crystal, symmetry, measured, theory, remark, enthalpy of formation [eV/atom]
GaIn₄P₅, I4̄, -, MACE-MPA-0 (machine-learned potential), -, -0.3
Cu₄SrBa, Immm, -, PET-OMat-S (machine-learned potential), -, 0.0
AlRuBa₂O₆, Fm3̄m, -, HSE06 hybrid DFT, not the ground state, -2.3
WNbB₂, Amm2, -, DFT-LDA, -, -0.7
AlPdAu6, I4/mmm, -, DFT (PBEsol), -, -0.2
Al₂Co₃Fe₃V₄, I4/mmm, -, MACE-MPA-0 (machine-learned potential), -, -0.3
Cd3Zn3S5Se, P3m1, -, DFT-LDA, doubtful: it includes the strain energy of another functional's geometry, -0.7
Ga₄PAs₂Sb, R3m, -, PET-OMAD-S (machine-learned potential), -, -0.3
ScGe, Pnma, -, DFT (PBEsol), -, -0.9
Y3NiAl5, P-62m, -, SevenNet-0 (machine-learned potential), -, -0.5
Hg₂Mg₂S₃Se, P3m1, -, r2SCAN meta-GGA, -, -0.9
Y₂O₂Te, P3̄m1, -, r2SCAN meta-GGA, -, -3.2
MoNbSeTe₃, P3m1, -, r²SCAN+rVV10, -, -0.5
NaHf2N3, P-3m1, -, DFT-LDA, doubtful: it includes the strain energy of another functional's geometry, -2.0
KRb₃N₄F₂, Cm, -, DFT (PBEsol), -, -1.1
Au2NiSn, P4/mmm, -, BLYP, -, 0.2
B1 AlN, -, AlN (P63mc): formation enthalpy = -80 kcal/mol (291 K), DFT (PBEsol), -, -1.4
Ru4Zn2GaGe, P4/mmm, -, vdW-DF3-opt1, doubtful: it includes the strain energy of another functional's geometry, -0.1
KNaMg2P2, P4mm, -, r2SCAN meta-GGA, -, -0.8
AlCuTi₂, P4/mmm, -, DFT (PBEsol), -, -0.3
Hg₂Ca₃SrGe₂, P4̄m2, -, MACE-MPA-0 (machine-learned potential), -, -0.6
GaZnPdSr, R3m, -, r²SCAN+rVV10, doubtful: it includes the strain energy of another functional's geometry, -0.5
CsLuO2, P63/mmc, -, DFT (PBEsol), -, -2.7
Y₆P₃Te₂S, C2/m, -, DFT-LDA, doubtful: it includes the strain energy of another functional's geometry, -1.7